{"compound": "MoCo2", "space_group": "Cmcm, no. 63", "method": "r²SCAN", "remark": "without LO-TO splitting", "ω_max(Γ) [cm-1]": 291}